Relaxed structures from a DFT study of interstitial Mg at the perfect screw dislocation in Si (Fd-3m)

They can include metastable forms and reference structures, such as a clean host or a free molecule. Learned potentials proposed many of the starting structures, and made any amorphous part.

The defect in the dipole's cell (MgSi576), relaxed in r2SCAN:
577
Lattice="20.3435 -18.8596 1.9249 19.8426 18.8596 -1.9245 0 0 15.3992" pbc="T T T"
Si 28.889 9.816 -0.954
Si 13.286 8.966 -0.69
Si 26.656 9.072 -0.736
Si 13.279 6.61 -0.625
Si 15.508 9.765 -0.555
Si 24.412 13.013 -0.576
Si 17.763 5.876 -0.462
Si 24.435 5.926 -0.531
Si 19.98 6.684 -0.451
Si 19.974 9.04 -0.494
Si 22.195 9.846 -0.536
Si 15.513 12.12 -0.525
Si 22.19 12.204 -0.484
Si 17.728 12.93 -0.445
Si 17.79 3.522 -0.32
Si 17.714 15.285 -0.31
Si 19.92 16.105 -0.289
Si 15.735 0.365 -0.027
Si 39.064 0.387 0.007
Si 19.851 18.456 -0.043
Si 13.57 -0.452 0.05
Si 5.596 0.443 0.082
Si 28.769 0.546 0.304
Si 24.641 -3.508 0.394
Si 13.504 -2.811 0.361
Si 5.484 2.788 0.36
Si 34.525 3.474 0.396
Si 26.863 -2.703 0.538
Si 32.308 2.652 0.523
Si 11.319 -3.7 0.645
Si 7.717 3.51 0.609
Si 11.306 -6.019 0.72
Si 7.71 5.885 0.704
Si 29.149 -6.676 0.839
Si 30.013 6.674 0.851
Si 30.021 9.032 0.924
Si 9.054 -6.685 1.045
Si 9.926 9.016 0.971
Si 9.925 6.652 1.051
Si 31.374 -5.932 1.177
Si 27.748 3.687 1.236
Si 27.761 6.007 1.168
Si 12.162 9.758 1.194
Si 25.543 9.856 1.233
Si 31.378 -3.572 1.263
Si 14.409 5.845 1.346
Si 25.545 12.219 1.298
Si 6.763 -2.662 1.38
Si 12.203 2.679 1.351
Si 16.632 6.644 1.439
Si 23.321 6.71 1.404
Si 16.628 8.999 1.388
Si 23.318 9.067 1.371
Si 18.848 9.805 1.431
Si 14.391 12.897 1.388
Si 4.544 -3.484 1.501
Si 33.598 -2.811 1.529
Si 25.564 2.796 1.529
Si 14.424 3.487 1.493
Si 21.102 5.906 1.481
Si 18.842 12.16 1.475
Si 21.058 12.968 1.465
Si 10.285 -0.547 1.604
Si 18.914 2.737 1.639
Si 21.125 3.55 1.615
Si 21.032 15.322 1.608
Si 33.529 -0.466 1.828
Si 25.498 0.438 1.849
Si 23.333 -0.38 1.921
Si 2.197 0.417 1.908
Si 12.404 0.355 1.884
Si 18.983 0.387 1.911
Si 35.735 0.359 1.919
Si 16.778 -0.43 1.959
Si 6.674 -0.338 2.03
Si 19.157 -16.121 2.182
Si 21.368 -15.304 2.203
Si 21.277 -3.539 2.208
Si 16.831 -2.783 2.187
Si 21.346 -12.95 2.334
Si 19.087 -6.699 2.339
Si 21.306 -5.893 2.348
Si 14.619 -3.588 2.292
Si 23.487 -2.722 2.253
Si 35.661 2.703 2.267
Si 4.359 3.577 2.286
Si 16.881 -12.218 2.376
Si 23.565 -12.147 2.409
Si 16.874 -9.86 2.426
Si 23.564 -9.789 2.44
Si 19.096 -9.056 2.382
Si 14.631 -5.942 2.422
Si 14.658 -13.022 2.469
Si 25.789 -6.629 2.511
Si 10.154 -2.771 2.513
Si 12.412 -9.088 2.625
Si 25.784 -8.984 2.576
Si 12.416 -6.74 2.632
Si 28.039 -3.498 2.575
Si 31.159 3.488 2.559
Si 28.026 -5.865 2.698
Si 8.812 2.869 2.656
Si 31.154 5.853 2.7
Si 28.783 0.572 2.797
Si 8.709 0.563 2.933
Si 28.892 9.834 2.901
Si 7.935 -5.864 3.036
Si 11.058 5.85 3.044
Si 32.517 -6.752 3.111
Si 28.911 2.876 3.074
Si 26.655 6.735 3.145
Si 26.659 9.087 3.137
Si 7.946 -3.495 3.156
Si 30.262 -2.809 3.184
Si 11.06 3.484 3.184
Si 13.283 6.633 3.231
Si 13.28 8.995 3.166
Si 24.438 5.936 3.326
Si 15.507 9.775 3.298
Si 22.193 9.839 3.312
Si 15.504 12.13 3.329
Si 24.411 12.999 3.265
Si 34.728 -3.612 3.437
Si 17.757 5.869 3.387
Si 19.976 6.678 3.396
Si 19.972 9.033 3.354
Si 22.189 12.196 3.363
Si 17.721 12.937 3.408
Si 3.397 -2.717 3.485
Si 15.563 2.699 3.475
Si 17.78 3.513 3.526
Si 24.455 3.582 3.453
Si 17.695 15.291 3.543
Si 36.933 -2.79 3.552
Si 22.245 2.772 3.561
Si 19.906 16.106 3.567
Si 26.765 -0.333 3.725
Si 3.239 -0.377 3.824
Si 36.892 -0.437 3.793
Si 15.604 0.358 3.833
Si 22.295 0.423 3.835
Si 32.519 0.361 3.844
Si 39.093 0.385 3.843
Si 19.835 18.456 3.838
Si 13.379 -0.457 3.933
Si 20.105 -0.4 3.862
Si 5.405 0.438 3.901
Si 30.406 -0.585 4.001
Si 22.493 -16.093 4.103
Si 18.033 -15.343 4.141
Si 17.952 -3.567 4.127
Si 20.164 -2.752 4.104
Si 24.637 -3.485 4.238
Si 13.49 -2.801 4.21
Si 5.47 2.797 4.212
Si 18.008 -12.986 4.279
Si 24.686 -12.929 4.336
Si 20.227 -12.178 4.269
Si 20.221 -9.82 4.309
Si 15.755 -6.724 4.334
Si 22.438 -6.656 4.298
Si 17.973 -5.922 4.258
Si 34.523 3.49 4.252
Si 13.54 -12.238 4.438
Si 15.757 -9.081 4.366
Si 22.443 -9.015 4.35
Si 24.661 -5.848 4.392
Si 26.855 -2.66 4.351
Si 32.303 2.684 4.393
Si 26.909 -12.148 4.507
Si 13.539 -9.885 4.504
Si 26.91 -9.793 4.518
Si 11.258 -3.523 4.46
Si 7.656 3.686 4.495
Si 11.265 -5.897 4.556
Si 7.668 6.005 4.569
Si 29.147 -6.683 4.689
Si 30.02 6.662 4.69
Si 29.139 -9.042 4.764
Si 9.927 9.027 4.82
Si 30.02 9.023 4.766
Si 9.051 -6.664 4.903
Si 9.921 6.668 4.895
Si 31.397 -6.017 5.016
Si 27.795 5.919 5.02
Si 31.419 -3.694 5.085
Si 27.8 3.556 5.092
Si 12.157 9.774 5.067
Si 25.532 9.874 5.088
Si 6.774 -2.694 5.2
Si 12.213 2.65 5.229
Si 14.409 5.832 5.194
Si 16.629 8.998 5.237
Si 23.313 9.069 5.223
Si 25.532 12.227 5.155
Si 4.554 -3.503 5.339
Si 14.433 3.47 5.347
Si 21.097 5.909 5.331
Si 16.632 6.639 5.29
Si 23.314 6.713 5.255
Si 18.851 9.805 5.279
Si 18.847 12.162 5.321
Si 14.386 12.905 5.251
Si 21.067 12.971 5.312
Si 33.612 -2.842 5.364
Si 25.583 2.797 5.379
Si 8.69 0.533 5.454
Si 18.907 2.738 5.484
Si 21.117 3.554 5.461
Si 21.042 15.327 5.451
Si 33.679 -0.497 5.662
Si 6.57 -0.37 5.734
Si 18.97 0.386 5.732
Si 25.697 0.455 5.675
Si 16.78 -0.433 5.759
Si 23.469 -0.365 5.765
Si 2.197 0.415 5.811
Si 35.83 0.361 5.767
Si 12.3 0.325 5.879
Si 19.165 -16.124 6.029
Si 16.825 -2.783 6.027
Si 21.376 -15.313 6.05
Si 14.615 -3.592 6.136
Si 21.292 -3.526 6.061
Si 23.508 -2.708 6.11
Si 35.671 2.7 6.11
Si 4.356 3.575 6.142
Si 21.353 -12.956 6.183
Si 16.883 -12.21 6.228
Si 19.1 -9.048 6.234
Si 19.094 -6.691 6.192
Si 21.314 -5.882 6.2
Si 14.661 -13.011 6.328
Si 23.572 -12.151 6.259
Si 16.878 -9.852 6.278
Si 23.566 -9.794 6.289
Si 14.632 -5.946 6.262
Si 12.407 -9.083 6.446
Si 25.793 -9.009 6.42
Si 12.408 -6.727 6.433
Si 25.786 -6.645 6.355
Si 27.998 -3.485 6.388
Si 8.82 2.756 6.362
Si 31.142 3.503 6.42
Si 28.011 -5.855 6.537
Si 10.164 -2.881 6.506
Si 30.355 -0.501 6.491
Si 31.141 5.866 6.558
Si 28.891 9.816 6.746
Si 10.266 -0.575 6.783
Si 7.918 -5.861 6.895
Si 30.241 -2.829 6.901
Si 11.042 5.847 6.886
Si 32.507 -6.729 6.996
Si 7.917 -3.496 7.035
Si 28.924 2.822 7.017
Si 11.029 3.479 7.006
Si 26.651 6.727 6.959
Si 13.285 8.968 7.009
Si 26.657 9.076 6.968
Si 13.279 6.611 7.074
Si 15.506 9.77 7.147
Si 24.414 13.01 7.126
Si 17.764 5.876 7.239
Si 24.435 5.932 7.168
Si 19.982 6.684 7.249
Si 19.975 9.039 7.206
Si 22.196 9.845 7.165
Si 15.508 12.126 7.178
Si 22.191 12.203 7.216
Si 34.711 -3.604 7.3
Si 3.417 -2.72 7.325
Si 15.581 2.706 7.333
Si 24.448 3.579 7.296
Si 17.726 12.932 7.255
Si 36.918 -2.789 7.415
Si 22.237 2.77 7.401
Si 17.791 3.522 7.38
Si 17.706 15.286 7.387
Si 19.916 16.105 7.409
Si 32.412 0.377 7.493
Si 22.29 0.419 7.638
Si 13.57 -0.452 7.75
Si 3.373 -0.376 7.683
Si 20.083 -0.401 7.687
Si 26.688 -0.355 7.725
Si 36.865 -0.439 7.682
Si 15.735 0.364 7.672
Si 39.056 0.386 7.714
Si 19.848 18.456 7.657
Si 5.597 0.443 7.783
Si 28.798 0.624 7.842
Si 20.156 -2.751 7.949
Si 22.487 -16.091 7.965
Si 18.039 -15.339 7.986
Si 17.944 -3.562 7.973
Si 18.011 -12.984 8.126
Si 20.23 -12.178 8.115
Si 22.439 -6.657 8.148
Si 17.966 -5.918 8.106
Si 24.647 -3.495 8.093
Si 13.504 -2.81 8.061
Si 5.485 2.788 8.06
Si 34.519 3.481 8.089
Si 24.688 -12.929 8.196
Si 20.223 -9.821 8.157
Si 15.753 -9.077 8.217
Si 22.444 -9.015 8.198
Si 15.747 -6.72 8.185
Si 24.662 -5.856 8.24
Si 26.873 -2.688 8.235
Si 32.295 2.675 8.222
Si 13.529 -12.219 8.288
Si 11.319 -3.7 8.345
Si 7.717 3.511 8.309
Si 26.903 -12.128 8.405
Si 13.525 -9.857 8.35
Si 26.906 -9.777 8.395
Si 11.306 -6.019 8.42
Si 7.71 5.886 8.403
Si 29.129 -6.669 8.534
Si 30.012 6.671 8.55
Si 29.142 -9.035 8.616
Si 30.02 9.03 8.624
Si 9.055 -6.685 8.745
Si 9.925 6.655 8.749
Si 9.925 9.02 8.668
Si 31.35 -5.933 8.879
Si 27.749 3.674 8.926
Si 27.762 5.998 8.871
Si 12.16 9.764 8.888
Si 25.546 9.851 8.94
Si 31.348 -3.551 8.978
Si 14.411 5.844 9.044
Si 25.546 12.215 9.001
Si 6.764 -2.663 9.079
Si 12.204 2.679 9.05
Si 16.633 6.645 9.138
Si 23.322 6.709 9.106
Si 16.629 9.001 9.088
Si 23.318 9.066 9.073
Si 18.849 9.805 9.13
Si 14.385 12.914 9.088
Si 4.546 -3.487 9.201
Si 33.584 -2.807 9.226
Mg 30.675 -0.778 9.242
Si 25.561 2.799 9.228
Si 14.425 3.486 9.192
Si 21.103 5.905 9.182
Si 18.842 12.16 9.174
Si 21.059 12.968 9.164
Si 10.285 -0.548 9.304
Si 18.915 2.736 9.337
Si 21.126 3.549 9.314
Si 21.032 15.322 9.304
Si 33.49 -0.45 9.509
Si 23.342 -0.378 9.617
Si 2.196 0.417 9.608
Si 12.405 0.355 9.584
Si 18.988 0.386 9.605
Si 25.51 0.444 9.558
Si 35.718 0.381 9.613
Si 16.781 -0.43 9.655
Si 6.676 -0.338 9.729
Si 19.152 -16.122 9.884
Si 21.365 -15.306 9.904
Si 21.279 -3.537 9.907
Si 16.832 -2.783 9.886
Si 21.345 -12.95 10.034
Si 19.088 -6.699 10.038
Si 21.307 -5.892 10.048
Si 14.62 -3.588 9.991
Si 23.49 -2.72 9.954
Si 35.645 2.719 9.971
Si 4.359 3.577 9.986
Si 16.879 -12.218 10.075
Si 23.564 -12.147 10.109
Si 16.873 -9.86 10.125
Si 23.563 -9.789 10.14
Si 19.096 -9.055 10.082
Si 14.631 -5.943 10.121
Si 14.653 -13.017 10.168
Si 25.783 -6.627 10.211
Si 10.154 -2.772 10.213
Si 12.412 -9.089 10.325
Si 25.783 -8.982 10.277
Si 12.416 -6.741 10.332
Si 28.013 -3.497 10.273
Si 31.149 3.475 10.262
Si 28.019 -5.864 10.405
Si 8.813 2.869 10.355
Si 31.143 5.843 10.401
Si 28.729 0.512 10.641
Si 8.71 0.563 10.633
Si 28.892 9.829 10.603
Si 7.935 -5.866 10.736
Si 11.059 5.851 10.742
Si 32.512 -6.742 10.808
Si 28.9 2.837 10.762
Si 26.663 9.072 10.843
Si 7.947 -3.497 10.855
Si 11.061 3.485 10.883
Si 13.285 6.633 10.926
Si 26.659 6.714 10.854
Si 13.282 8.994 10.86
Si 30.206 -2.803 10.988
Si 24.436 5.932 11.029
Si 15.507 9.781 10.995
Si 22.193 9.839 11.012
Si 15.504 12.138 11.026
Si 24.41 13 10.964
Si 34.721 -3.59 11.146
Si 17.757 5.868 11.085
Si 19.976 6.677 11.096
Si 19.972 9.033 11.054
Si 22.189 12.196 11.062
Si 17.722 12.94 11.105
Si 36.932 -2.785 11.249
Si 3.397 -2.717 11.182
Si 15.564 2.699 11.174
Si 17.78 3.512 11.224
Si 24.45 3.578 11.154
Si 17.7 15.295 11.239
Si 22.241 2.769 11.261
Si 19.91 16.109 11.263
Si 3.242 -0.377 11.522
Si 26.716 -0.373 11.465
Si 36.872 -0.434 11.492
Si 15.605 0.357 11.53
Si 22.291 0.419 11.53
Si 39.08 0.388 11.535
Si 19.833 18.458 11.529
Si 13.38 -0.458 11.631
Si 20.102 -0.402 11.557
Si 5.406 0.438 11.599
Si 32.439 0.351 11.591
Si 22.492 -16.093 11.802
Si 18.027 -15.343 11.842
Si 17.951 -3.569 11.826
Si 20.163 -2.754 11.804
Si 24.628 -3.498 11.942
Si 13.49 -2.803 11.909
Si 5.471 2.797 11.911
Si 18.002 -12.987 11.979
Si 24.686 -12.929 12.036
Si 20.224 -12.18 11.969
Si 20.217 -9.823 12.009
Si 15.753 -6.728 12.033
Si 22.433 -6.662 11.999
Si 17.971 -5.924 11.957
Si 30.305 -0.57 12.005
Si 34.505 3.484 11.962
Si 13.532 -12.245 12.139
Si 15.753 -9.085 12.066
Si 22.44 -9.02 12.051
Si 24.654 -5.858 12.096
Si 26.847 -2.691 12.076
Si 32.277 2.684 12.111
Si 26.91 -12.148 12.206
Si 13.533 -9.89 12.204
Si 26.911 -9.792 12.218
Si 11.258 -3.525 12.16
Si 7.656 3.686 12.195
Si 11.265 -5.9 12.256
Si 7.67 6.005 12.269
Si 29.149 -6.683 12.392
Si 30.014 6.649 12.393
Si 29.142 -9.042 12.465
Si 9.931 9.026 12.52
Si 30.016 9.014 12.468
Si 9.05 -6.667 12.604
Si 9.922 6.668 12.594
Si 31.402 -6.022 12.719
Si 27.799 5.877 12.729
Si 31.456 -3.701 12.82
Si 27.804 3.497 12.813
Si 12.164 9.768 12.762
Si 25.532 9.872 12.786
Si 6.774 -2.694 12.899
Si 12.214 2.65 12.928
Si 14.408 5.834 12.892
Si 16.629 8.998 12.933
Si 23.313 9.068 12.923
Si 25.532 12.226 12.854
Si 4.553 -3.502 13.038
Si 14.433 3.471 13.046
Si 21.095 5.907 13.031
Si 16.632 6.639 12.987
Si 23.312 6.711 12.956
Si 18.85 9.806 12.978
Si 18.847 12.163 13.019
Si 14.391 12.908 12.95
Si 21.066 12.973 13.011
Si 33.629 -2.815 13.088
Si 25.573 2.779 13.079
Si 21.043 15.329 13.15
Si 8.69 0.533 13.153
Si 18.905 2.737 13.184
Si 21.116 3.553 13.163
Si 33.657 -0.463 13.4
Si 6.571 -0.37 13.433
Si 18.968 0.385 13.43
Si 25.649 0.436 13.393
Si 16.779 -0.434 13.458
Si 23.434 -0.377 13.473
Si 2.197 0.417 13.505
Si 35.822 0.362 13.47
Si 12.301 0.325 13.578
Si 19.161 -16.123 13.728
Si 21.374 -15.313 13.749
Si 16.824 -2.784 13.726
Si 14.614 -3.594 13.835
Si 21.284 -3.533 13.763
Si 23.499 -2.72 13.814
Si 35.671 2.702 13.813
Si 4.356 3.575 13.841
Si 21.351 -12.957 13.882
Si 16.876 -12.215 13.929
Si 19.095 -9.053 13.934
Si 19.089 -6.696 13.892
Si 21.308 -5.889 13.901
Si 14.652 -13.018 14.029
Si 23.571 -12.154 13.958
Si 16.873 -9.857 13.978
Si 23.564 -9.798 13.989
Si 14.629 -5.949 13.962
Si 12.404 -9.09 14.148
Si 25.792 -9.016 14.121
Si 12.406 -6.732 14.134
Si 25.785 -6.655 14.056
Si 28.009 -3.508 14.106
Si 8.821 2.756 14.062
Si 31.118 3.483 14.147
Si 28.012 -5.873 14.247
Si 10.164 -2.881 14.206
Si 31.133 5.852 14.261
Si 10.267 -0.576 14.482
Si 30.406 -0.584 14.495
Si 7.918 -5.861 14.595
Si 30.261 -2.901 14.646
Si 11.042 5.847 14.585
Si 32.515 -6.741 14.697
Si 7.916 -3.496 14.734
Si 11.029 3.479 14.705
Si 26.65 6.721 14.654
Si 28.908 2.756 14.766
Si 34.733 -3.599 15.011
Si 3.416 -2.717 15.023
Si 15.58 2.707 15.033
Si 24.447 3.571 14.997
Si 36.936 -2.787 15.115
Si 22.235 2.767 15.103
Si 32.436 0.325 15.306
Si 22.271 0.414 15.345
Si 3.371 -0.375 15.379
Si 20.069 -0.404 15.391
Si 26.661 -0.38 15.417
Si 36.879 -0.439 15.379
Si 22.487 -16.09 15.662
Si 18.038 -15.338 15.687
Si 17.94 -3.565 15.674
Si 20.151 -2.754 15.651
Si 18.01 -12.984 15.826
Si 20.229 -12.179 15.814
Si 22.435 -6.664 15.848
Si 17.963 -5.921 15.807
Si 24.688 -12.929 15.895
Si 20.221 -9.824 15.856
Si 15.749 -9.081 15.918
Si 22.442 -9.02 15.898
Si 15.744 -6.724 15.885
Si 24.658 -5.865 15.94
Si 13.522 -12.229 15.993
Si 26.904 -12.13 16.105
Si 13.521 -9.865 16.052
Si 26.908 -9.78 16.096
Si 29.145 -9.038 16.317
